First-principles data

monoclinic Cs5S2F in C2/c, no. 15 | r2SCAN+rVV10 | elastic stiffness C46: 2.1 GPa
orthorhombic Ca2NiPt2 in Immm, no. 71 | DFT-r2SCAN | elastic stiffness C11: 189 GPa | elastic stiffness C12: 91.2 GPa | elastic stiffness C13: 43.1 GPa | elastic stiffness C22: 211 GPa | elastic stiffness C23: 50.1 GPa | elastic stiffness C33: 143 GPa
triclinic CuTa2O6 in P-1, no. 2 | DFT-r2SCAN | elastic stiffness C44: 72.2 GPa | elastic stiffness C55: 52.5 GPa | elastic stiffness C66: 53.7 GPa | elastic stiffness C14: 9.3 GPa | elastic stiffness C15: 38.5 GPa | elastic stiffness C16: 13.9 GPa
orthorhombic In3PS3 in Pmn2_1, no. 31 | r2SCAN+rVV10 | elastic stiffness C11: 83.6 GPa | elastic stiffness C12: 8.4 GPa | elastic stiffness C13: 23.2 GPa | elastic stiffness C22: 63.9 GPa | elastic stiffness C23: 23.8 GPa | elastic stiffness C33: 41.0 GPa
Zr3Zn2Ga4 in C2/m | DFT-r2SCAN | elastic stiffness C46: 6.6 GPa
monoclinic FeRhAs4 in P2/m, no. 10 | DFT-r2SCAN | elastic stiffness C44: 71.3 GPa | elastic stiffness C55: 135 GPa | elastic stiffness C66: 126 GPa | elastic stiffness C15: -6.3 GPa | elastic stiffness C25: -16.4 GPa | elastic stiffness C35: 11.1 GPa
orthorhombic Y2Fe2Rh2IrB4 in Fmmm, no. 69 | DFT-r2SCAN | elastic stiffness C11: 395 GPa | elastic stiffness C12: 126 GPa | elastic stiffness C13: 131 GPa | elastic stiffness C22: 332 GPa | elastic stiffness C23: 132 GPa | elastic stiffness C33: 362 GPa
orthorhombic C4H4N6S4Zn in P2_12_12_1, no. 19 | r2SCAN+rVV10 | elastic stiffness C11: 27.9 GPa | elastic stiffness C12: 10.9 GPa | elastic stiffness C13: 13.3 GPa | elastic stiffness C22: 28.8 GPa | elastic stiffness C23: 11.2 GPa | elastic stiffness C33: 34.4 GPa